| compound | case | method | remark | surface excess energy per unit area, averaged over both sides and referenced to the equally strained crystal [J/m²] | energy relative to the unstrained bulk monoclinic (P21/c) phase [meV per cation] |
|---|---|---|---|---|---|
| 5-cation-layer free-standing (111) slab of cubic P-43m HfO2 | at -6% biaxial strain, bare, held to its symmetry | r²SCAN on r²SCAN+rVV10 geometries | not checked against measurements; includes the effect of the field from its faces' net charge; keeps its phase only while its symmetry is held | 0.783 | 530.1 |